{"formula": "magnesium arsenide MgAs₂", "sg": "No. 11", "xc": "HSEsol", "volume [Å3/atom]": 19.7}
{"formula": "C2 Nb1 Si1", "sg": "No. 141", "xc": "BEEF-vdW", "volume [Å3/atom]": 10.1}
{"formula": "As1 Bi1 Te4 Tl2", "sg": "No. 10", "xc": "r²SCAN", "volume [Å3/atom]": 33.5}
{"formula": "Nb5Mo3", "sg": "P4/mmm", "case": "at 6 GPa", "xc": "WC", "volume [Å3/atom]": 16.2}